Co5Ga6 [Immm] was studied in r²SCAN, where its E_f equals -0.18 eV atom⁻¹. Within r2SCAN+rVV10, Nd2TeSe [R3m] is found to have an E_f of -1.93 eV atom⁻¹. Sr8P5F [P1] was studied in r2SCAN+rVV10, where its E_f equals -1.57 eV atom⁻¹. Within r2SCAN+rVV10, Cu2SiTeS2 [Imm2] is found to have an E_f of -0.39 eV atom⁻¹. Within r2SCAN+U, Mn16Si15O48C [P1] is found to have an E_f of -2.63 eV atom⁻¹. Within r²SCAN, AlIrO4 [Cmmm] is found to have an E_f of -1.84 eV atom⁻¹. Sn15Pt16WMg32 [Fmm2] was studied in r²SCAN, where its E_f equals -0.55 eV atom⁻¹. Within r²SCAN, TcIr7N16 [P1] is found to have an E_f of 0.30 eV atom⁻¹. Within r²SCAN, Zr6ZnN4 [P63/mmc] is found to have an E_f of -1.42 eV atom⁻¹. Sr16Co7Nb8SbO48 [C2/m] was studied in r2SCAN+U, where its E_f equals -2.82 eV atom⁻¹. AgKS [Pnma] was studied in r²SCAN, where its E_f equals -0.81 eV atom⁻¹. Within r2SCAN+D4, Tm2Te5 [Cmcm] is found to have an E_f of -1.12 eV atom⁻¹. Y2Sc2Ge2O [I4/mmm] (no spin) was studied in r²SCAN, where its E_f equals -1.63 eV atom⁻¹. Within r2SCANh, Zn15CdSi8O32 [P1] is found to have an E_f of -2.27 eV atom⁻¹. Within r2SCANh, Ti16CaSr7Ba8O48 [I4/mmm] is found to have an E_f of -3.45 eV atom⁻¹. fcc yttrium (spin-paired calculation) was studied in r2SCAN+rVV10, where its E_f equals 0.09 eV atom⁻¹. Within r2SCAN+U, MnMgLa2O6 [P21/c] is found to have an E_f of -3.20 eV atom⁻¹. Ni2NdAs2 [I4/mmm] was studied in r²SCAN, where its E_f equals -0.87 eV atom⁻¹. Ni7ZnMg24O32 [Pm-3m] was studied in r2SCAN+U, where its E_f equals -2.62 eV atom⁻¹. Within r²SCAN, Cu10MgY [R3m] is found to have an E_f of -0.08 eV atom⁻¹. Within r2SCAN+rVV10, ScAgTe2 [P-3m1] is found to have an E_f of -0.92 eV atom⁻¹. LiAlTe2 (lithium aluminum telluride) [Pna21] was studied in HSE06, where its E_f equals -0.86 eV atom⁻¹. ZnCd2Te2Se [Cmc21] was studied in r2SCAN+rVV10, where its E_f equals -0.59 eV atom⁻¹. Within r2SCAN+rVV10, V2KTe3 [R-3m] is found to have an E_f of -0.71 eV atom⁻¹. Ta6Ca4O19 [I23] was studied in HSE06, where its E_f equals -3.03 eV atom⁻¹. Within HSE06, BeCu2GeTe4 [I-42m] is found to have an E_f of -0.25 eV atom⁻¹. Within r²SCAN, ZnCu2GeTe2S2 [C2] is found to have an E_f of -0.36 eV atom⁻¹. Within HSE06+D3, MoW7S16 [R3m] is found to have an E_f of -0.92 eV atom⁻¹. Sr2Cs3H7 [I4/mmm] was studied in r²SCAN, where its E_f equals -0.44 eV atom⁻¹. Within r2SCANh, Be16Si15CAs16P16 [P1] is found to have an E_f of -0.34 eV atom⁻¹. WMg3O6 [P21/c] was studied in r²SCAN, where its E_f equals -2.72 eV atom⁻¹. Within HSE06+D3, SrLi2GeSe4 [I-42m] is found to have an E_f of -1.32 eV atom⁻¹.